Calculated properties

Formula, Space group, Case, Functional, Remark, Result
"amorphous mixed oxide of indium, gallium and zinc in the atomic proportions 1:2:1", -, "Ga atom (bonded to 4 O; 3.19 Å from the defect) at interstitial H (charge +1; as a hydroxyl; nearest metals Ga at 2.4 Å, Ga at 2.4 Å, Ga at 2.7 Å, Ga at 2.8 Å and Ga at 3.2 Å)", LAK on r²SCAN geometries, such values missed their lab check; a learned potential made the glass; includes a lasting rearrangement of the glass, quadrupole coupling C_Q of ⁷¹Ga 12.9 MHz
(100) 180° domain wall in orthorhombic Pca21 Hf0.75Zr0.25O2, -, "with the tetragonal pattern kept and the polar layers in register, cations ordered with one Zr in each 12-atom cell", PBEsol, not checked against measurements, wall energy 228.4 mJ/m²; barrier for the whole wall to move one step (with oxygen staying in its cation tetrahedron) 109.8 mJ/m²; change in polarization across the wall (with oxygen staying in its cation tetrahedron) 108.8 μC/cm²
"freestanding ZrO2 membrane with (100) faces and 6 cation layers, derived from the polar oIII polymorph (Pca2_1)", -, "polar axis along [001], (2×1) surface cell, no adsorbates", r²SCAN+rVV10, not checked against measurements, polar displacement in the film's middle as a share of the bulk's (along the bulk's direction) 78 %; polar displacement of the cations relative to the anions in the film's middle (in-plane magnitude) 0.226 Å; polar displacement of the cations relative to the anions in the film's middle (out-of-plane magnitude) 0.000 Å
amorphous indium gallium oxide with an atomic In:Ga ratio of 2:1, -, "Ga atom (bonded to 4 O; 1.93 Å from the defect) at an O vacancy (charge 0; the missing O was bonded to 2 In and 1 Ga; nearest metals In at 1.5 Å, In at 1.8 Å, Ga at 1.9 Å, Ga at 3.5 Å and In at 3.6 Å)", LAK on r²SCAN geometries, such values missed their lab check; a learned potential made the glass, quadrupole coupling C_Q of ⁷¹Ga 22.7 MHz
"hydroxylated wurtzite ZnO(10-10), with 3.0 terminal OH, 3.0 bridging OH and 3.0 H2O per nm²", -, surface O atom (bonded to 3 Zn; accepting an H bond from O; 1.6 Å below the surface's top heavy atom; one of 4 alike), r²SCAN on r²SCAN+rVV10 geometries, -, "Bader charge of O (ground state) -1.26 e; Bader charge of O (with the core hole, counting its charge) -0.79 e"
entrance-channel complex of the gas-phase Rh(CH2CHCH2)3 + Al(C2H5)3 → Rh(CH2CHCH2)2(C2H5) + Al(CH2CHCH2)(C2H5)2 exchange reaction, -, spin singlet, PBE0-D3(BJ)//ωB97X-D3(BJ), not checked against measurements, enthalpy at 298 K relative to the separated reactants -29.8 kJ/mol
gas-phase reaction HfCpCl3 + C6H5OH → Hf(OC6H5)CpCl2 + HCl, -, "second reactant: a molecular model of a phenolic hydroxyl; surface modeled: an oxidised carbon mask, or a resist", transition-state theory with Eckart tunneling on PBE0-D3(BJ)//ωB97X-D3(BJ), not checked against measurements, "log10 of the rate constant in cm³ molecule⁻¹ s⁻¹ (100 °C, high-pressure limit) -19.4; log10 of the rate constant in cm³ molecule⁻¹ s⁻¹ (200 °C, high-pressure limit) -18.8; log10 of the rate constant in cm³ molecule⁻¹ s⁻¹ (300 °C, high-pressure limit) -18.4; log10 of the rate constant in cm³ molecule⁻¹ s⁻¹ (400 °C, high-pressure limit) -18.1"
Zn2BaSi2, "I4/mmm, No. 139", structure optimized with r2SCAN, r2SCAN, -, ballistic conductance per area (across the (001) plane) 0.211 ×10¹⁵ S/m²; ballistic conductance per area (across the (100) plane) 0.289 ×10¹⁵ S/m²; ballistic conductance per area (across the (110) plane) 0.270 ×10¹⁵ S/m²; ballistic conductance per area (across the (101) plane) 0.280 ×10¹⁵ S/m²; ballistic conductance per area (across the (111) plane) 0.269 ×10¹⁵ S/m²